Computed values

Task: estimate the GFN1-xTB (tight binding) result for CuAu-type In<sub>0.5</sub>Ga<sub>0.5</sub>P.
Answer: excess enthalpy over a mechanical mixture of F-43m GaP and F-43m InP -126.9 meV per atom